Computed values

## C7H13Cl2Mo2NO6 (space group P-1)
r2SCAN+rVV10 results
electron effective mass for density of states calculations: 12 m₀
conduction-band effective DOS at 300 K: 1e+21 cm^-3
energy separation between the two lowest conduction bands: 0.00 eV
hole eff. mass: 43 m₀
hole density-of-states effective mass: 14 m₀
effective DOS Nv (T = 300 K): 1.3e+21 cm^-3

## AcUZrS6 (space group P-31c)
r2SCAN+rVV10 results
average Ac Bader charge: 2.19 e
average U Bader charge: 2.20 e
average Zr Bader charge: 2.22 e
average S Bader charge: -1.10 e

## La4PdPTe2 (space group P2/m)
r2SCAN+rVV10 results
interband contribution to ε2 at 0.5 eV: 38
interband contribution to ε2 at 0.75 eV: 24
interband contribution to ε2 at 1 eV: 12
interband contribution to ε2 at 1.25 eV: 7.1
interband contribution to ε2 at 1.5 eV: 4.8
interband contribution to ε2 at 2 eV: 5.0

## Mg2AgAl2 (space group C2/m)
r2SCAN meta-GGA results
unscreened Drude plasma frequency ħω_p: 7.02 eV
lowest principal unscreened plasma frequency: 5.05 eV
energy of the lowest plasmon mode: 12.41 eV
−ε1/ε2 at 633 nm: 0.71
solar absorptance αs (opaque): 22 %
T_vis of a 10 nm film: 12 %

## CsNa2NbO4 (space group I-42m)
r2SCAN meta-GGA results
nearest-neighbour bond length d(Nb–O): 1.86 Å
nearest-neighbour bond length d(Na–O): 2.39 Å
nearest-neighbour bond length d(Cs–O): 2.95 Å

## CaMnTi(PO4)3 (space group Cc)
r2SCAN+U results
Mn quadrupolar coupling magnitude: 55.0 MHz
Mn NQR frequency ν_NQR (highest line): 15.6 MHz
EFG Vzz (Ti): -0.82 ×10²¹ V/m²
EFG asymmetry parameter η at the Ti site: 0.52
Ti quadrupolar coupling magnitude: 4.89 MHz
Ti NQR frequency ν_NQR (highest line): 1.02 MHz

## C9H12OS5 (space group P-1)
r2SCAN+rVV10 shifted to the HSE06 gap results
refractive index extrapolated to infinite wavelength: 1.95
optical dielectric constant: 3.80
refractive index at 589 nm: 2.04
birefringence Δn at long wavelengths: 0.330
optical birefringence at 589 nm: 0.462
νd: 10

## LaNiIr (space group P-6m2), Mössbauer hyperfine parameters of 193Ir
r2SCAN meta-GGA results
iridium isomer shift referenced to metallic iridium: 2.42 mm/s